{"compound": "MgGeO3", "space_group": "Pbca", "method": "DFT-r2SCAN", "net moment [μB/atom]": 0.00}
{"compound": "Nd2Pd2O5", "space_group": "P42/m, tetragonal", "method": "r²SCANh", "remark": "4f moments left out", "net moment [μB/atom]": 0.00}
{"compound": "AgZn7", "space_group": "Fm-3m, cubic", "method": "DFT-r2SCAN", "net moment [μB/atom]": 0.00}
{"compound": "Y2CO", "space_group": "R-3m", "method": "DFT-r2SCAN", "net moment [μB/atom]": 0.00}
{"compound": "La2GeH2", "space_group": "I4/mmm, tetragonal", "method": "DFT-HSE06", "net moment [μB/atom]": 0.00}
{"compound": "CrB-type CaSi", "space_group": "Cmcm, orthorhombic", "method": "DFT-r2SCAN", "net moment [μB/atom]": 0.00}
{"compound": "Ti5In4Al", "space_group": "P4/mmm, tetragonal", "method": "DFT-r2SCAN", "remark": "the magnetic order is undecided", "net moment [μB/atom]": 0.00}
{"compound": "Ta3NbSe2", "space_group": "P4mm, tetragonal", "method": "r²SCAN+rVV10", "net moment [μB/atom]": 0.00}